Computed values

Q: What does PBE+D3(BJ) give for AsPN2Cl4 (Cm)?
A: The cell volume per atom is 24 A^3/atom.